crystal  symmetry  case  method  remark  result  lab value
Al1 B5 In2 N8  P3m1  -1% biaxial strain parallel to (0001)  PBE  -  D(E) averaged from about 0.4 eV below to about 0.4 eV above EF 0.073 states/eV per atom; energy relative to the unstrained structure 2.764 meV per atom; ⟨σ∥⟩ (tension positive) -4.711 GPa  -
TaVS5  Pmm2  at 9 GPa  r2SCAN  -  D(E) averaged from about 0.4 eV below to about 0.4 eV above EF 0.442 states/eV per atom; degree of spin polarisation around EF 26.30 %; maximum atom-resolved spin moment 0.678 μ_B  -
Hf2 Si8 Ti3 Zr3  Pmm2  under 9 GPa  r2SCAN  doubtful: the cell's symmetry or starting geometry may have kept it from a lower structure  D(E) averaged from about 0.4 eV below to about 0.4 eV above EF 0.481 states/eV per atom  -
B5 In3 N8  P3m1  -  revTPSS  -  D(E) averaged from about 0.4 eV below to about 0.4 eV above EF 0.250 states/eV per atom  -
CoWP  Pnma  -0.5% uniaxial strain along [010]  AM05  -  D(E) averaged from about 0.4 eV below to about 0.4 eV above EF 0.613 states/eV per atom  -
lacunar spinel Mo4AlS8  F-43m  under 4.5 GPa  WC  -  D(E) averaged from about 0.4 eV below to about 0.4 eV above EF 0.508 states/eV per atom  -
Cr1 Hf1 N3 Zr1  P3m1  under uniaxial strain of +1.5% in the [1-100] direction  r2SCAN  -  D(E) averaged from about 0.4 eV below to about 0.4 eV above EF 0.268 states/eV per atom; maximum atom-resolved spin moment 2.309 μ_B  -
Mo3 Te8 W1  Pm  -  r2SCAN+rVV10  -  D(E) averaged from about 0.4 eV below to about 0.4 eV above EF 0.280 states/eV per atom  -
C6 Si3 Ta1 V2  P3m1  -  PBE  -  D(E) averaged from about 0.4 eV below to about 0.4 eV above EF 0.328 states/eV per atom  -
Hf2 S1 Se1 Te2  P3m1  P3m1 ordering, 40% unlike pairs  optB88-vdW  -  D(E) averaged from about 0.4 eV below to about 0.4 eV above EF 0.209 states/eV per atom  -
Al1 N2 P1  Amm2  at the lattice parameters of AlBN2  PBE+D4  -  D(E) averaged from about 0.4 eV below to about 0.4 eV above EF 0.289 states/eV per atom  -
C4 Ge4 Si5 Zr3  P3m1  under 5 GPa  LAK  -  D(E) averaged from about 0.4 eV below to about 0.4 eV above EF 0.203 states/eV per atom  -
fcc Co  -  -  PBE  doubtful  D(E) averaged from about 0.4 eV below to about 0.4 eV above EF 2.297 states/eV per atom  -
IrAl5  R-3c  -  PBE  -  D(E) averaged from about 0.4 eV below to about 0.4 eV above EF 0.409 states/eV per atom  -
Co2 Ni1 P2 Rh1  P-62m  -  PBE  doubtful  D(E) averaged from about 0.4 eV below to about 0.4 eV above EF 0.797 states/eV per atom; degree of spin polarisation around EF -43.99 %  -
C3 Ge3 Si4 Zr2  P3m1  -  PBE  -  D(E) averaged from about 0.4 eV below to about 0.4 eV above EF 0.139 states/eV per atom  -
orthorhombic FeSe  Cmme  -0.75% biaxial strain parallel to (001)  LDA  -  D(E) averaged from about 0.4 eV below to about 0.4 eV above EF 0.730 states/eV per atom; maximum atom-resolved spin moment 1.553 μ_B  -
C2 Nb1 Si1  P3m1  +0.8% biaxial strain parallel to (0001)  PBE  -  D(E) averaged from about 0.4 eV below to about 0.4 eV above EF 0.358 states/eV per atom; energy relative to the unstrained structure 1.728 meV per atom; ⟨σ∥⟩ (tension positive) 2.915 GPa  -
Mn1 Pd1  C2/m  under 6 GPa  PBE  -  D(E) averaged from about 0.4 eV below to about 0.4 eV above EF 0.751 states/eV per atom; maximum atom-resolved spin moment 3.458 μ_B  Mn1 Pd1 (P4/mmm) at ambient pressure: ordered moment = 4.4 μB (for Mn, neutron diffraction)
Hf5 N6 Nb1  C2/m  -  PBE  -  D(E) averaged from about 0.4 eV below to about 0.4 eV above EF 0.303 states/eV per atom  -
HfZr2N3  P-3m1  -  vdW-DF  -  D(E) averaged from about 0.4 eV below to about 0.4 eV above EF 0.329 states/eV per atom  -
Pt4 S2 Se3 Te3  P3m1  -  PBE+D3(BJ)  doubtful: it relaxed to a cell whose proportions differ from the given one's by over 8%  D(E) averaged from about 0.4 eV below to about 0.4 eV above EF 0.323 states/eV per atom  -
Fe6 Ge3 Lu1 Si3  P-6m2  in the ferromagnetic phase  AM05  -  D(E) averaged from about 0.4 eV below to about 0.4 eV above EF 0.831 states/eV per atom; degree of spin polarisation around EF -44.25 %; maximum atom-resolved spin moment 1.182 μ_B  -
Na12In2CuAgO8  Amm2  -  r2SCAN  -  D(E) averaged from about 0.4 eV below to about 0.4 eV above EF 0.138 states/eV per atom  -